The reaction Si-H + CH3OH → Si-OCH3 + H2 of one molecule with one Si-H bond in amorphous hydrogenated silicon carbonitride (a-SiCN:H) containing 39 at.% hydrogen (Si36N22C28H54 model) (at one 1.49 Å bond picked for a low transition state, with the attacked Si bonded to 1 H, 2 N and 1 C, and the leaving H to 1 Si, with the molecule beside it, before it reacts) was studied in r²SCAN+rVV10 (remark: the glass is a bond-switching model), where its Si···H separation of the attacked centre and the leaving atom equals 1.49 Å, its internuclear distance r between the attacked silicon and the oxygen of the attacking molecule equals 3.87 Å, its O(molecule)–H(transferred) distance equals 0.97 Å and its d(H_leaving–H_transferred) equals 1.86 Å. Within HSE06 at r²SCAN's lattice, the complex formed by a substitutional nitrogen impurity and the vacancy in diamond cubic Si (Cs-symmetric defect, net charge 0) is found to have an average distance between the defect N and its 3 neighbouring Si atoms in a supercell of 64 lattice sites sampled at a single k-point of 1.836 Å. Within r²SCAN+rVV10, a Cl atom (bonded to Al; accepting an H bond from O; one of 2 alike) of intact adsorbed AlCl3 on OH-terminated amorphous HfO2 (6.7 OH nm⁻²) (coverage = 0.84/nm2) (remark: one small patch, and a learned potential made the glass; a bond of the surface opens) is found to have an internuclear distance of the chlorine-aluminum bond of 2.13 Å, a H···acceptor distance of the hydrogen bond accepted from O of 2.29 Å and a height relative to the topmost heavy atom of the surface before adsorption of 1.4 Å. Within scalar-relativistic r²SCAN, an isolated pair of neutral He and Br atoms (lowest electronic state found, spin-unrestricted) is found to have a difference between the numbers of majority- and minority-spin electrons at 0.3 Å of 1, a difference between the numbers of majority- and minority-spin electrons at 0.35 Å of 1, a difference between the numbers of majority- and minority-spin electrons at 0.4 Å of 1, a difference between the numbers of majority- and minority-spin electrons at 0.45 Å of 1, a difference between the numbers of majority- and minority-spin electrons at 0.5 Å of 1 and a difference between the numbers of majority- and minority-spin electrons at 0.6 Å of 1. Within transition-state theory on r²SCAN+rVV10 (no better than guessing on published processes), the initial uptake of tricarbonyl(trimethylenemethane)ruthenium after the inhibitor trimethoxy(propyl)silane (100 Pa; a full layer wherever it stays) on amorphous MoO3 with 4.1 OH per nm² (a model of molybdenum's native oxide) versus amorphous SiO2 with 4.1 OH per nm² (precursor at 10 Pa) (remark: this method missed its lab check on sticking probabilities; first steps on ideal surfaces, not a film's selectivity; one patch of a glass that a learned potential made; the limits are for a further step that takes 1 s or no time; the reference surface relaxed to a lower form; the slab has a lower form; this approach missed its lab check on selectivity; uptake on oxidised Mo is rough) is found to have a lower limit of the base-10 logarithm of the rate of uptake on oxidised Mo relative to that on SiO2 at 250 °C of 1.4, a lower limit of the base-10 logarithm of the rate of uptake on oxidised Mo relative to that on SiO2 at 350 °C of -0.6, an upper limit of log10 of the uptake rate on oxidised Mo over that on SiO2 at 250 °C of 2.9 and an upper limit of log10 of the uptake rate on oxidised Mo over that on SiO2 at 350 °C of 5.3. Within ωB97M-V//ωB97X-D3(BJ), Br atom loss from the rearranged gas-phase TaClBr4⁺ ion to give TaClBr3⁺ (remark: not checked against measurements) is found to have a 0 K dissociation energy of 0.40 eV. Within rev-vdW-DF2, HCHO adsorbed at the (011) face of IrSi with Si termination (axis convention b < a < c) is found to have a nearest surface Ir distance from adsorbate C of 2.17 Å, a nearest surface Si distance from adsorbate C of 2.37 Å, a nearest surface Si distance from adsorbate O of 1.67 Å, a carbon–hydrogen bond length in the adsorbate of 1.10 Å and a carbon–oxygen bond length in the adsorbate of 1.44 Å. Within r²SCAN-D4//ωB97X-D3(BJ), the gas-phase dissociative electron attachment e⁻ + SiHMe(OEt)2 → SiHMe(OEt) + OEt⁻ (remark: not checked against measurements) is found to have an Eth (thermochemical, 0 K) of 3.24 eV. Se at the Σ5 (310)[001] symmetric tilt grain boundary in fcc Cu (one solute atom per 0.81 nm²) was studied in r²SCAN (remark: not checked against measurements), where its FS segregation energy with the solute staying at the site exposed by cleavage, substitutional site in bulk Cu as zero (negative = bound) equals -2.82 eV. a 4-atom Rh cluster on α-cristobalite SiO2(101) with 2.4 OSiMe3 and 2.4 OH per nm² (lowest form found, unreacted with the surface) was studied in r²SCAN+rVV10 (remark: this method missed its lab check; may include a change of the surface itself; an atom lies within the surface; rests on an intact structure that is metastable against reacting with the surface), where its formation energy per metal atom (reference: bulk metal) equals 2.85 eV, its Eb = (E_slab + n E_atom − E_cluster/slab)/n equals 2.94 eV and its reaction energy for dissociation into adsorbed fragments of 2 and 2 atoms equals 2.97 eV. ruthenium segregated at the Mo(001)∥TiN(001) coincidence interface (one solute per 0.79 nm² of interface, lattice-matched at 8:9 surface cells with a 45° twist, mismatch strain of -0.7% and -0.7% taken up by TiN) was studied in PBEsol (remark: not checked against measurements; an idealized interface, with no sites tried inside the TiN), where its solute segregation energy to the lowest-energy site from a substitutional site in bulk Mo (negative if bound) equals -1.84 eV. Within RPBE//rev-vdW-DF2, the transfer of one hydrogen atom from adsorbed Mo(NH)(OH) to the Mo/N-terminated β-Mo2N(001) surface to leave adsorbed MoO(NH) (remark: this method puts whole depositions too far uphill) is found to have a ΔE of reaction with adsorbates at infinite separation of -0.59 eV.